Formula & Symmetry & experiment & Theory & Formation energy [eV per atom] \\
\hline
wolframite-type manganese(II) molybdate & - & MnMoO4 (C2/m): formation enthalpy -284.8 kcal/mol, or -2.058 eV/atom (298 K, solution calorimetry) & r²SCAN & -2.16 \\
Bi3Sb & R-3m & - & r2SCAN+rVV10 & 0.00 \\
Pt3Ge & C2/m & - & r²SCAN & -0.32 \\
Ti5Na4O12 & Cm & - & r²SCAN & -2.94 \\
Au4Pd4Li & I4/mmm & - & r²SCAN & -0.23 \\
strontium diazide (Sr(N3)2) & Fddd & formation enthalpy 8.8 kJ/mol, or 0.013 eV/atom (298 K) & r2SCAN+rVV10 & -0.30 \\
ordered Hf0.5Zr1.5N & P-3m1 & - & r²SCAN & -1.35 \\
Al3YC3 & P6_3/mmc & - & r2SCAN+rVV10 & -0.45 \\
Pt2Tc & Immm & - & r²SCAN & -0.18 \\
Ti3AgN & Cmcm & - & r²SCAN & -0.84 \\
Cu6CaGe2 & P4/mmm & - & r2SCAN+rVV10 & -0.18 \\
YSi3 & I4/mmm & - & r²SCAN & -0.32 \\